compound, space group, method, result
La₃SbN, "P4/mbm, no. 127", r2SCAN+rVV10, "absorption cross section per particle volume (C_abs/V) for a small sphere immersed in water, 400 to 700 nm 21 μm²/μm³; absorption cross section per particle volume (C_abs/V) for a small sphere immersed in water, 700 to 1350 nm 9.8 μm²/μm³"
Au₂Rb₆S, "Pnnm, no. 58", r²SCAN, average Rb Bader charge 0.60 e; average Au Bader charge -1.04 e; average S Bader charge -1.55 e
InY₆Si₂Se₃, "C2/m, no. 12", r2SCAN+rVV10, In-site V_zz -22.0 ×10²¹ V/m²; electric field gradient asymmetry η at the indium nucleus 0.23; size of the In NMR quadrupolar coupling C_Q 411 MHz; highest-frequency In NQR line 68.3 MHz; Si-site V_zz 1.49 ×10²¹ V/m²; electric field gradient asymmetry η at the silicon nucleus 0.38
IrRuLa₂Ge₄, "Amm2, no. 38", r²SCAN, D(E_F) 0.55 per eV per atom
Sc5HfAs6, C2/m, r²SCAN, DOS at E_F with SOC 0.19 per eV per atom
Pd₂Ca₃Ge₃, "Cmcm, no. 63", r²SCAN, "absorption cross section per particle volume (C_abs/V) for a small sphere immersed in water, 400 to 700 nm 21 μm²/μm³; absorption cross section per particle volume (C_abs/V) for a small sphere immersed in water, 700 to 1350 nm 9.4 μm²/μm³"
AlCu₆Sr, "Immm, no. 71", r²SCAN, "absorption cross section per particle volume (C_abs/V) for a small sphere immersed in water, 400 to 700 nm 29 μm²/μm³; absorption cross section per particle volume (C_abs/V) for a small sphere immersed in water, 700 to 1350 nm 3.1 μm²/μm³"
PtCu₂Y₂Ra₃O₁₀, "C2/m, no. 12", r2SCAN+U, density ρ 8.26 g/cm^3; DFT+SOC formation energy -2.426 eV atom⁻¹
Sr3Sc2(SeO3)6, R-3c, r²SCAN, compression modulus 48 GPa
GaIn₂Sr₂, "C2/m, no. 12", r²SCAN, Fermi-level DOS projected onto Sr 4d orbitals (per eV per Sr atom) 0.30; Fermi-level DOS projected onto In 5s orbitals (per eV per In atom) 0.023; Fermi-level DOS projected onto In 5p orbitals (per eV per In atom) 0.38; Fermi-level DOS projected onto Ga 4s orbitals (per eV per Ga atom) 0.011; Fermi-level DOS projected onto Ga 4p orbitals (per eV per Ga atom) 0.22
C22H18CuN2O18Yb2, P-1, r2SCAN+rVV10, conduction-band density-of-states effective mass 18 m0; effective density of states for electrons at T = 300 K 1.9e+21 cm^-3; energy offset of the next same-spin conduction band 0.00 eV; energy offset to the CBM of the other spin channel 1.58 eV; hole effective mass m_p* 35 m0; density-of-states mass m_d* for holes 7.1 m0
Al₃PtRhNiZr₃, "P6̄, no. 174", r²SCAN, formation energy from the elements -0.92 eV atom⁻¹